We ran SG4 on a neutral vacant N site (site 6 of 7) in trigonal Ga2Al6N7P (P3m1, trigonal) (48-atom simulation cell) and found that its electronic density of states near the Fermi level (within about 0.4 eV) is 0.119 states/eV per atom.

When a neutral Ir antisite on the In site in hexagonal HfIrIn (P-62m, hexagonal) (27-atom simulation cell) is calculated with r2SCAN+SOC, the electronic density of states near the Fermi level (within about 0.4 eV) is 0.493 states/eV per atom.

We ran hybrid DFT (HSE06) on trigonal SrIrGaO6 (P312, trigonal) and found that its electronic density of states near the Fermi level (within about 0.4 eV) is 0.079 states/eV per atom.

We ran r2SCAN+D3(BJ) on cubic Cu6BiO8 (Fm-3m, cubic) and found that its electronic density of states near the Fermi level (within about 0.4 eV) is 0.555 states/eV per atom.

We ran DFT-PBEsol on a neutral vacant Ga site in tetragonal ScV2Ga4 (I4/mmm, tetragonal) (28-atom simulation cell) and found that its electronic density of states near the Fermi level (within about 0.4 eV) is 0.686 states/eV per atom.

When a neutral vacant Cu site (site 1 of 2) in rhombohedral Pt3Cu4 (R3, rhombohedral) (28-atom simulation cell) is calculated with DFT-PBEsol, the electronic density of states near the Fermi level (within about 0.4 eV) is 0.770 states/eV per atom.

When tetragonal CrFePd6 (P4/mmm, tetragonal) is calculated with DFT-PBEsol, the electronic density of states near the Fermi level (within about 0.4 eV) is 1.172 states/eV per atom, the spin polarization P close to the Fermi level is 21.61 % and the max. atomic spin moment ms is 3.278 μ_B.

We ran DFT (LDA) on Pb incorporated on the In sublattice in hexagonal Ti6CoIn2 (P-62m, hexagonal) (site fraction 1/6) and found that its electronic density of states near the Fermi level (within about 0.4 eV) is 1.316 states/eV per atom.

When monoclinic YSc2Hf3N6 (C2/m, monoclinic) is calculated with DFT (r2SCAN), the electronic density of states near the Fermi level (within about 0.4 eV) is 0.233 states/eV per atom.

We ran AM05 on Pb substituting for Al in MoSi2-type Au2Al (I4/mmm) (1 in 9) and found that its electronic density of states near the Fermi level (within about 0.4 eV) is 0.281 states/eV per atom.

We ran hybrid DFT (HSE06) on La incorporated on the Ba sublattice in tetragonal BaIrGa6 (P4/mmm, tetragonal) (site fraction 1/4) and found that its electronic density of states near the Fermi level (within about 0.4 eV) is 0.302 states/eV per atom.

When trigonal Ca3ZnAl3Sn2 (P31m, trigonal) is calculated with AM05, the electronic density of states near the Fermi level (within about 0.4 eV) is 0.341 states/eV per atom.

We ran HISS on Pb incorporated on the Ta sublattice in tetragonal TiTaV2Ge2 (P4mm, tetragonal) (site fraction 1/4) and found that its electronic density of states near the Fermi level (within about 0.4 eV) is 0.339 states/eV per atom.

We ran DFT (r2SCAN) on a neutral N interstitial in hexagonal Mg15Si (P-6m2, hexagonal) (48-atom simulation cell) and found that its electronic density of states near the Fermi level (within about 0.4 eV) is 0.364 states/eV per atom.

We ran DFT-PBEsol on Ta incorporated on the Hf sublattice in monoclinic Hf2Zr3TiN6 (C2/m, monoclinic) (site fraction 1/6) and found that its electronic density of states near the Fermi level (within about 0.4 eV) is 0.364 states/eV per atom.

We ran hybrid DFT (HSE06) on a neutral vacant Ti site (site 2 of 2) in hexagonal Ti4BiN2S (P-6m2, hexagonal) (32-atom simulation cell) and found that its electronic density of states near the Fermi level (within about 0.4 eV) is 0.413 states/eV per atom.

When a neutral Ba antisite on the Sr site in tetragonal BaSr4Ca4 (I4/mmm, tetragonal) (27-atom simulation cell) is calculated with hybrid DFT (HSE06), the electronic density of states near the Fermi level (within about 0.4 eV) is 0.987 states/eV per atom.

When rhombohedral YPt2Al (R-3m, rhombohedral) is calculated with DFT (r2SCAN), the electronic density of states near the Fermi level (within about 0.4 eV) is 0.449 states/eV per atom.

When rhombohedral La2Rh3Zn (R-3m, rhombohedral) is calculated with DFT (r2SCAN), the electronic density of states near the Fermi level (within about 0.4 eV) is 0.443 states/eV per atom.

We ran DFT-PBEsol on Na incorporated on the Ca sublattice in hexagonal CaHf3N4 (P6_3/mmc, hexagonal) (site fraction 1/6) and found that its electronic density of states near the Fermi level (within about 0.4 eV) is 0.224 states/eV per atom.

When Hg incorporated on the Ga sublattice in cubic RuCoGaGe (F-43m, cubic) (site fraction 1/8) is calculated with AM05, the electronic density of states near the Fermi level (within about 0.4 eV) is 0.489 states/eV per atom.

When a neutral Pd vacancy in Co2PdAl3 (P4/mmm) (24-atom cell) is calculated with hybrid DFT (HSE06), the electronic density of states near the Fermi level (within about 0.4 eV) is 0.181 states/eV per atom.

When tetragonal TiV5Sb2 (P-4m2, tetragonal) is calculated with vdW-DF3-opt2, the electronic density of states near the Fermi level (within about 0.4 eV) is 1.145 states/eV per atom.

When N substituting for C (next to 6 Nb) in TiNbCAs (P-3m1) (1 in 8) is calculated with AM05, the electronic density of states near the Fermi level (within about 0.4 eV) is 0.303 states/eV per atom.

When a neutral Pt vacancy in Rh3PtAl4 (P4/mmm) (32-atom cell) is calculated with DFT-PBEsol, the electronic density of states near the Fermi level (within about 0.4 eV) is 0.310 states/eV per atom.

When S incorporated on the O sublattice in triclinic WTlOBr4 (P-1, triclinic) (site fraction 1/4) is calculated with r2SCAN+rVV10, the electronic density of states near the Fermi level (within about 0.4 eV) is 0.457 states/eV per atom.

We ran DFT-PBEsol on Zn incorporated on the Al sublattice in tetragonal TiAlN2 (I-42d, tetragonal) (site fraction 1/8) and found that its electronic density of states near the Fermi level (within about 0.4 eV) is 0.499 states/eV per atom.

When a neutral Ni vacancy in NiSiP2 (P-4m2) (32-atom cell) is calculated with DFT (r2SCAN), the electronic density of states near the Fermi level (within about 0.4 eV) is 0.400 states/eV per atom.

When a neutral Al-on-Cu antisite (next to 1 Al, 3 Co and 8 Cu) in Co2PtCu12Al (C2/m) (32-atom cell) is calculated with DFT (r2SCAN), the electronic density of states near the Fermi level (within about 0.4 eV) is 0.354 states/eV per atom, the spin polarization P close to the Fermi level is -17.32 %, the total spin magnetic moment of the cell is 7.287 μ_B and the max. atomic spin moment ms is 1.897 μ_B.

When Au substituting for Co (site 1 of 3) in Co3NiP4 (Pm) (1 in 12) is calculated with GAM, the electronic density of states near the Fermi level (within about 0.4 eV) is 0.544 states/eV per atom.

We ran r2SCAN+D3(BJ) on Sc substituting for Hf in 1T-HfTe2 (P-3m1) (1 in 9) (remark: doubtful) and found that its electronic density of states near the Fermi level (within about 0.4 eV) is 0.179 states/eV per atom.

When Nb incorporated on the Zr sublattice in cubic Zr3InC (Pm-3m, cubic) (16.7% Nb-doped) is calculated with DFT (r2SCAN), the electronic density of states near the Fermi level (within about 0.4 eV) is 0.565 states/eV per atom.